1. Ba3Ti2S7 (space group I4/mmm), neutral Ti vacancy, 24-atom cell, from the pure elements: PET-MAD-S 1.6 (machine-learned potential) (remark: doubtful: the cell's symmetry or starting geometry may have kept it from a lower structure) formation energy 8.07 eV
2. gallium aluminum arsenide (GaAlAs₂) (space group P3m1), neutral arsenic vacancy (site 5 of 6), 48-site supercell, all Δμ = 0 relative to the elemental phases: GGA-PBEsol (remark: doubtful) formation energy 3.68 eV
3. L12 AlNi₃, neutral aluminum vacancy, supercell size: 32 atoms, chemical potential limit: Ni-rich: GGA-PBEsol formation energy 2.13 eV
4. calcium zinc aluminum germanide (Ca₃ZnAl₃Ge₂) (space group P-62m), neutral antisite zinc on the germanium sublattice, 27-site supercell, all Δμ = 0 relative to the elemental phases: OFR2 (remark: doubtful: it includes the strain energy of another functional's geometry) formation energy 0.97 eV
5. AgCu₂Al intermetallic (space group P4mm), neutral aluminum vacancy, 32-site supercell, all Δμ = 0 relative to the elemental phases: r²SCAN+SOC (remark: doubtful: it includes the strain energy of another functional's geometry) formation energy 1.25 eV
6. Ca₂IrPt₃Al₄ intermetallic (space group P-4m2), neutral aluminum vacancy (site 1 of 3), 30-site supercell, all Δμ = 0 relative to the elemental phases: GGA-PBEsol formation energy 2.28 eV
7. scandium copper indium oxide (ScCu₄In₃O₈) (space group P2/m), neutral antisite scandium on the copper sublattice (site 2 of 2), 32-site supercell, all Δμ = 0 relative to the elemental phases: r2SCAN meta-GGA formation energy -1.42 eV
8. Ba₄Ni intermetallic (space group Fdd2), neutral interstitial hydrogen, supercell size: 30 atoms, chemical potential limit: Ni-rich: HSE06 hybrid DFT (remark: doubtful: it includes the strain energy of another functional's geometry) formation energy -0.57 eV
9. cobalt gallium germanide (Co₂GaGe) (space group Fm-3m), neutral antisite germanium on the cobalt sublattice, 32-site supercell, all Δμ = 0 relative to the elemental phases: PET-OMat-S (machine-learned potential) formation energy 2.63 eV
10. BiSb₃Sn₂Te₈ (space group Cm), neutral tellurium self-interstitial, 42-site supercell, all Δμ = 0 relative to the elemental phases: optB88-vdW (remark: doubtful: it includes the strain energy of another functional's geometry) formation energy 1.73 eV
11. Ru₃IrCu₂Al₆ intermetallic (space group P4mm), neutral ruthenium vacancy (site 1 of 3), 48-site supercell, all Δμ = 0 relative to the elemental phases: MACE-MPA-0 (machine-learned potential) formation energy 1.11 eV
12. La₄O₄Sb₃ (space group C2), neutral oxygen vacancy (site 2 of 3), 33-site supercell, all Δμ = 0 relative to the elemental phases: GGA-PBEsol formation energy 5.75 eV